Computed values

At the vdW-DF-C09 level, tetragonal Mn-Ir-Co compound MnIr2Co in P4/mmm shows a magnetic moment per atom of 0.5 Bohr magnetons per atom.

At the DFT (r2SCAN) level, Ce2CuAgO2S2 in P-4m2 (1 + 1 superlattice) shows a magnetic moment per atom of 0.2 Bohr magnetons per atom.

According to DFT-PBEsol, cubic cesium potassium ruthenium iodide (CsKRuI6) in F-43m (superlattice with a 1 + 1 repeat) has a magnetic moment per atom of 0.2 Bohr magnetons per atom.

According to mBEEF, cubic Sc-Ir-Co compound Sc2IrCo in Fm-3m has a magnetic moment per atom of 0.1 Bohr magnetons per atom.

At the DFT-PBEsol level, monoclinic TiCr2Te2Se2 in Cm (superlattice with a 1 + 1 repeat) shows a magnetic moment per atom of 0.9 Bohr magnetons per atom.

According to PBEsol+U, tetragonal ordered NdIn0.5Al0.5 in P4/mmm has a magnetic moment per atom of 2.2 Bohr magnetons per atom.

According to DFT (LDA), cubic Mg-Nb-Fe compound MgNbFe2 in Fm-3m has a magnetic moment per atom of 0.1 Bohr magnetons per atom.

According to DFT (r2SCAN), orthorhombic V-Fe-Ru compound V2FeRu in Pmma (superlattice with a 2 + 2 repeat) has a magnetic moment per atom of 0.3 Bohr magnetons per atom.

At the vdW-DF-cx level, tetragonal manganese iron nickel silicide (MnFeNi4Si2) in P4/mmm shows a magnetic moment per atom of 0.8 Bohr magnetons per atom.

At the DFT (LDA) level, orthorhombic Fe-Co-Mn-Ni compound Fe4Co2MnNi in Pmmm (superlattice with a 1 + 1 repeat) (remark: doubtful) shows a magnetic moment per atom of 0.8 Bohr magnetons per atom.

At the TASK level, rhombohedral cesium gadolinium sulfide (CsGdS2) in R-3m shows a magnetic moment per atom of 1.8 Bohr magnetons per atom.

According to PBEsol+SOC, ZrNbFe in P4/mmm (1 + 1 superlattice) has a magnetic moment per atom of 0.1 Bohr magnetons per atom.

According to DFT (LDA), tetragonal dirubidium manganese tetrachloride in I4/mmm (remark: not the ground state) has a magnetic moment per atom of 0.7 Bohr magnetons per atom.

According to HLE17, orthorhombic Mg-Zr-Co-Ni compound MgZrCo2Ni2 in Imm2 (superlattice with a 1 + 1 repeat) has a magnetic moment per atom of 0.3 Bohr magnetons per atom.

According to rev-vdW-DF2, a 2D sheet of neptunyl difluoride (parallel bilayer, O-on-O stacking) has a magnetic moment per atom of 0.2 Bohr magnetons per atom.

According to SCAN, orthorhombic Cr-Fe-Ir compound CrFeIr6 in Pmma (superlattice with a 2 + 2 repeat) (remark: not the ground state) has a magnetic moment per atom of 0.6 Bohr magnetons per atom.